Simulation summary

ordered Ge0.5Si0.5O2 (P3_121)
functional: r2SCAN meta-GGA
m*_DOS (electrons): 0.49 m0
effective density of states for electrons at room temperature: 8.6e+18 cm⁻³
ΔE to next CB: 1.23 eV
hole effective mass m_p*: 8.5 m0
valence band DOS mass: 14 m0
hole effective density of states (Nv) at room temperature: 1.4e+21 cm⁻³